Task: estimate the DFT (LDA) result for Ruddlesden-Popper-type Sr$_2$ZrO$_4$ ((001) film at 0% biaxial strain, space group P42/ncm) (remark: not checked against measurements).
Answer: strain energy relative to the stress-free cell 0.0 meV per formula unit and mean in-plane stress (positive if tensile) 0.0 GPa

Task: estimate the HSE06-D3(BJ)//r2SCAN+rVV10 result for the reaction Zn(NMe2)* + F* → Zn vacancy + ZnF(NMe2)(g) at a top Zn atom (originally bonded to 5 F) on ZnF$_2$(110) surface (1.65 nm² cell) (remark: not checked against measurements).
Answer: desorption energy of the etch product 3.01 eV

Task: estimate the r2SCAN-D4/SMD//B3LYP-D4 result for the transformation of NH$_2$OH plus Si(OH)$_3$(CH$_2$SiH$_3$) into SiH$_3$(CH$_3$) plus Si(OH)$_3$(ONH$_2$) under aqueous conditions (undissociated molecules at 1 mol/L in pure water, no explicit solvent) (remark: checked against only a few measurements).
Answer: Gibbs energy of reaction at 25 °C -86.5 kJ/mol

Task: estimate the HSE06+rVV10 on r2SCAN+rVV10 geometries result for one tantalum atom on free-standing monolayer 1H-MoS$_2$ with oxygen in place of one sulfur of the upper face (remark: the same calculation in r2SCAN+rVV10 missed its lab check; a lower state that displaces an atom of the sheet isn't counted).
Answer: binding energy (at its deepest site, against the free atom, positive if bound) 5.09 eV and energy relative to an adatom on the pristine sheet (at its deepest site) -2.16 eV